Computed values

## (110)-oriented gallium monoarsenide surface
DD-RSH-CAM, as a correction to r2SCAN+rVV10 results
electron affinity (EA) from the DD-RSH-CAM hybrid functional: 3.67 eV
DD-RSH-CAM ionization potential of the most stable surface: 5.29 eV
expt.: electron affinity 4.07 eV (single crystal, (110) face, photoelectric threshold minus gap), ionisation energy 5.47 eV (single crystal, (110) face, cleaved surface, photoelectric yield spectra)

## triclinic ZrTi₇Nb₈Sb₈O₄₈ (No. 1)
r2SCANh results
computed electronic band gap: 3.32 eV

## tetragonal sodium bismuth disulfide (No. 141)
r2SCAN results
magnetic moment per atom: 0.00 Bohr magnetons per atom

## monoclinic tetrafluorobenzoquinone (No. 14)
an optimally tuned hybrid results
computed electronic band gap: 4.58 eV